hydroxylated α-Al2O3(0001) with a bridging OH density of 15.3 nm⁻², band of the bend of OH bonded to two Al (one mode per cell) at the reacting site before the step O-MoCl4* + H2O → O-MoCl3(OH)* + HCl (earlier: MoCl5 binds at O-H and loses Cl as HCl), 1.4 nm² surface cell
functional: r2SCAN+rVV10
remark: not checked against measurements
infrared intensity (per cell, field normal to the surface): 6.7 km/mol

Ti2N (dititanium nitride) (#136), migration of the sodium interstitial
functional: DFT-r2SCAN
remark: not checked against measurements
migration barrier (along [001]): 0.07 eV
migration barrier (in all three dimensions): 2.30 eV
solution energy at the highest saddle (against bulk Na): 6.23 eV

4H-SiC (P63mc), Al on Si's site next to P on Si's site, in its lowest form at each charge
functional: DD-r2SCAN
remark: not checked against measurements
relaxation volume (charge 0): 0.9 Å³
slope of the formation energy with tensile biaxial strain in the (001) plane (charge 0): -32 meV/%
slope of the formation energy with tensile strain under uniaxial stress along [100] (charge 0, minimum over orientations): -20 meV/%
slope of the formation energy with tensile strain under uniaxial stress along [100] (charge 0, maximum over orientations): -9 meV/%

indium gallium oxide (amorphous, 2 In per 1 Ga), O atom (neighbours Ga at 1.91 Å (which has 4 O), Ga at 1.98 Å (5 O), In at 2.28 Å (6 O), In at 2.32 Å (6 O)), pristine structure from quench run 7, 1 eV line broadening, absolute energy scale set by the measured peak of ZnO
functional: LAK with a full core hole on r2SCAN geometries
remark: not checked against measurements; a learned potential made the glass
peak cross-section of the O K-edge absorption (1st of 2 peaks): 1.39 Mb
peak cross-section of the O K-edge absorption (2nd of 2 peaks): 0.74 Mb

reaction AlH(N(CH3)3)* → Al(N(CH3)3)* + H* on Al/Cu-terminated η2-CuAl(001) (axes b < c < a)
functional: r2SCAN+rVV10//rev-vdW-DF2
remark: the same calculation in rev-vdW-DF2 missed its lab check
activation barrier from the adsorbed reactant: 0.78 eV

Pca2₁ HfO2 with Ga on 9.38% and V on 9.38% of the cation sites, at zero stress, single quasirandom Hf26Ga3V3O64 supercell without domain walls, tensor axes: 1 long axis, 3 along P (P = 0 in fluorite)
functional: r2SCAN+rVV10
remark: not checked against measurements; functionals disagree widely
piezoelectric constant e33: -1.51 C/m²

clean Nb(110) surface after uptake of 3.3 Br atoms/nm², removal of one surface atom as NbBr3(g), 0.92 nm² supercell
functional: RPBE//r2SCAN+rVV10
remark: not checked against measurements; an upper bound
removal energy (at the easiest site found, with any ligands taken from the surface): 7.33 eV

reaction Ru(C6H6)(chd)* → Ru(chd)* + C6H6* on Al-terminated RuAl(100) precovered with 4.3 C2H5 per nm², 1.61 nm² cell, chd: 1,3-cyclohexadiene
functional: harmonic transition-state theory on r2SCAN+rVV10//rev-vdW-DF2
remark: the same calculation in rev-vdW-DF2 missed its lab check on clean surfaces' barriers; the barrier may be too high, as the path starts above the reactants' lowest state; the saddle has no imaginary mode on a rigid slab; may be too fast, as any rise to the separated fragments isn't counted
log10 of the forward rate constant in s⁻¹ (200 °C): -8.4
log10 of the forward rate constant in s⁻¹ (300 °C): -4.9
log10 of the forward rate constant in s⁻¹ (400 °C): -2.5
log10 of the reaction probability per collision from the gas (300 °C, if the layer doesn't block it): -17.2

ordered Hf0.5Zr0.5O2 (#7), La_Zr-Al_Zr complex, polar orthorhombic phase, Hf and Zr in alternate (001) planes, charge -1, spin 1/2, about C1 symmetry, nucleus: Hf with 7 O at 2.05 to 2.21 Å, 2.21 Å from the atom with the most spin
functional: DFT-HSE06
remark: this charge is never the stable one; the isotropic part lacks core polarization
isotropic ¹⁷⁷Hf hyperfine coupling a: -23.3 MHz
axial ¹⁷⁷Hf hyperfine coupling b (A∥ = a + 2b): -0.68 MHz

the gas-phase abstraction Pt(CH3)2(cod) + Br → Pt(CH2)(CH3)(cod) + HBr, cod: 1,5-cyclooctadiene
functional: transition-state theory with Eckart tunneling on PW6B95-D3(BJ)//ωB97X-D3(BJ)
remark: not checked against measurements
log10 of the rate constant in cm³ molecule⁻¹ s⁻¹ (100 °C, high-pressure limit): -13.8
log10 of the rate constant in cm³ molecule⁻¹ s⁻¹ (200 °C, high-pressure limit): -13.2
log10 of the rate constant in cm³ molecule⁻¹ s⁻¹ (300 °C, high-pressure limit): -12.9
log10 of the rate constant in cm³ molecule⁻¹ s⁻¹ (400 °C, high-pressure limit): -12.7

non-crystalline In–Ga–Zn oxide with [In]:[Ga]:[Zn] = 1:1:2, In atom (bonded to 6 O; 3.62 Å from the defect) at interstitial H (charge -1; as a hydroxyl; nearest metals Zn at 2.5 Å, Zn at 2.6 Å, Zn at 2.6 Å, Zn at 2.6 Å and In at 2.7 Å)
functional: HSE06 on r2SCAN geometries
remark: such values missed their lab check, which had only other elements; a learned potential made the glass; it may ionize in a larger cell; metals trap two of the electrons, and in HSE06 such forms are almost never as stable as charge +1; includes a lasting rearrangement of the glass
quadrupole coupling C_Q of ¹¹⁵In: 133 MHz

β-silicon nitride, Hf_Si-C_Si complex, charge -1, spin 1/2, about Cs symmetry, nucleus: Si with 4 N at 1.69 to 1.73 Å, 2.68 Å from the atom with the most spin
functional: PBEsol on HSE06 geometries
remark: the isotropic part lacks core polarization
isotropic ²⁹Si hyperfine coupling a: -95.5 MHz
axial ²⁹Si hyperfine coupling b (A∥ = a + 2b): -5.82 MHz

cubic yttrium oxide (#206), Ru_i, minimum-energy geometry along the jump path
functional: DFT-PBEsol
remark: the supercell may bias an open shell's anisotropy; not checked against measurements
lowest principal value of the elastic dipole (positive if it expands the crystal) (charge +1, Fermi level at the valence band top): 1.5 eV
middle principal value of the elastic dipole (positive if it expands the crystal) (charge +1, Fermi level at the valence band top): 7.3 eV
highest principal value of the elastic dipole (positive if it expands the crystal) (charge +1, Fermi level at the valence band top): 12.4 eV

amorphous InGaZnO4 with 6.9 OH/nm², band of the rock of CH3 bonded to Al (2 modes per cell) at the reacting site after the step O-H* + O-AlMe2* → (O)2AlMe* + CH4 (earlier: AlMe3 monomer binds at O-H and loses Me as CH4), 1.2 nm² surface cell
functional: rev-vdW-DF2
remark: not checked against measurements; one small patch, and a learned potential made the glass; the product may have lower forms
infrared intensity (per cell, field normal to the surface): 27 km/mol

indium gallium oxide (amorphous, 1 In per 1 Ga), Ga atom (bonded to 4 O; 2.71 Å from the defect) at an O vacancy holding one H (charge -1; as H on metal; the missing O was bonded to 3 In and 1 Ga; nearest metals In at 1.6 Å, Ga at 1.7 Å, In at 2.4 Å, In at 2.4 Å and Ga at 3.6 Å)
functional: DFT-r2SCAN
remark: not checked against measurements; a learned potential made the glass; metals trap two of the electrons, and in HSE06 such forms are almost never as stable as charge +1; without the cell's charged background, about 0.2 eV higher per unit of positive charge; with the core hole its sign may differ
initial-state Ga 1s binding-energy shift (relative to its element's mean in the defect-free film): 0.71 eV
initial-state Ga 1s binding-energy shift (relative to the same atom without the defect): 0.24 eV

W on Te's site in free-standing monolayer 2H-MoTe2
functional: DFT-HSE06
remark: such sites, shapes and spins missed their lab check
net spin moment (charge 0): 0.0 μB
distance from the W atom to its nearest neighbour, Mo (charge 0): 2.44 Å
Bader charge of the W atom (charge 0): 0.37 e
net spin moment (charge -1): 1 μB
distance from the W atom to its nearest neighbour, Mo (charge -1): 2.44 Å
Bader charge of the W atom (charge -1): 0.30 e

N_O point defect close to the interface of amorphous Al2O3 on amorphous InGaZnO4, at a depth of 0.6 Å in amorphous InGaZnO4 from interface 2, with 1 Al, 1 Ga and 1 In nearest neighbors
functional: DFT-HSE06
remark: one site in one model; the glass itself may hold the carrier; includes a wider rearrangement of the stack; not converged with the cell's size; an unsure charge correction; its depth differs with its charge; this method missed its lab check; includes rebonding
mass-weighted displacement ΔQ between the charge states (+5/+1): 34.4 amu^½ Å

the third transition state in the aqueous cleavage of the Si-N bond of Si(NH2)2(OH)-NHSiH3 (a cluster model of silicon nitride) by H3PO4, no further explicit waters, etchant at 1 mol/L, associative path; at this point: H transfer
functional: ωB97M-V/SMD//B3LYP-D4
Si-N Wiberg bond order (bond to the leaving group): 0.59
intrinsic atomic orbital charge on the central Si: 1.77 e
intrinsic atomic orbital charge on the leaving N: -1.09 e

the reactant complex of the gas-phase ligand exchange MoO2I2 + Al(C2H5)3 → MoO2(C2H5)I + Al(C2H5)2I, singlet
functional: PW6B95-D3(BJ)//ωB97X-D3(BJ)
remark: not checked against measurements
enthalpy at 298 K relative to the separated reactants: -65.2 kJ/mol

P-4m2 phase of Si3Ge with indium substituted for 3.12% of its germanium atoms (3.8×10²⁰ dopants per cm³), ordered alloy, periodically repeated neutral dopants, lattice constants fixed at the undoped r2SCAN values, no SOC
functional: LAK on r2SCAN geometries
remark: not checked against measurements
number of free holes per dopant: 1

gallium zinc oxide (amorphous, 5 Ga per 1 Zn), Ga atom (bonded to 4 O; 3.96 Å from the defect) at an O vacancy holding one H (charge +1; as H on metal; the missing O was bonded to 3 Ga; nearest metals Ga at 1.8 Å, Ga at 2.3 Å, Ga at 3.1 Å, Zn at 3.1 Å and Ga at 3.5 Å)
functional: HSE06 on r2SCAN geometries
remark: such values missed their lab check; a learned potential made the glass; the sign means little, as η is near 1
quadrupole coupling C_Q of ⁷¹Ga: -20.1 MHz

a single Sb adatom at an A step (with a square microfacet) of Au(111)
functional: transition-state theory on r2SCAN+rVV10
remark: this method missed its lab check on barriers; only a scale, as the barrier is under 3 kT
rate per path of hopping on the terrace (400 °C): 1.4e+11 s⁻¹

InN:Te (P6₃mc) with [Te] = 4.5×10²⁰ cm⁻³ (1.39% of N sites), periodically doped with neutral impurities, r2SCAN cell parameters from before doping, excluding SOC
functional: LAK on r2SCAN geometries
remark: not checked against measurements
number of free electrons per dopant: 1

amorphous In-Zn oxide (In:Zn = 1:1), O atom (bonded to 1 In and 2 Zn at 1.88 to 2.04 Å), defect-free, quenched sample 5
functional: r2SCAN with semicore states
remark: such values missed their lab check; a learned potential made the glass
quadrupole coupling C_Q of ¹⁷O: 3.51 MHz